At the LDA level, tetragonal Hg2Cd2Se3Te (space group P-4m2, tetragonal) shows a lowest zone-centre optic mode frequency (negative when imaginary) of 19.29 1/cm.
According to PBEsol, NbPdSi (space group P-62m) has a lowest zone-centre optic mode frequency (negative when imaginary) of 121.5 1/cm.
According to PBEsol, monoclinic TiB3N4 (space group Pm, monoclinic) has a lowest zone-centre optic mode frequency (negative when imaginary) of 201.9 1/cm.
At the PET-MAD-S 1.6 (machine-learned potential) level, trigonal Li2SrCaBi2 (space group P-3m1, trigonal) shows a lowest zone-centre optic mode frequency (negative when imaginary) of 60.74 1/cm.
At the MACE-MPA-0 (machine-learned potential) level, orthorhombic TaPt (space group Pmma, orthorhombic) (-2% strain applied along the [001] axis) shows a lowest zone-centre optic mode frequency (negative when imaginary) of 40.44 1/cm.
According to PBEsol, rhombohedral Ga2Al3As5 (space group R3m, rhombohedral) has a lowest zone-centre optic mode frequency (negative when imaginary) of 46.57 1/cm.
According to HSE06+D3(BJ), monoclinic SO3 (space group P21/c, monoclinic) (biaxial ε_∥ = +1.5%, (001) plane) has a lowest zone-centre optic mode frequency (negative when imaginary) of 40.29 1/cm.
According to PET-OMat-S (machine-learned potential), NbWIrCu (space group Pmm2) has a lowest zone-centre optic mode frequency (negative when imaginary) of 80.82 1/cm.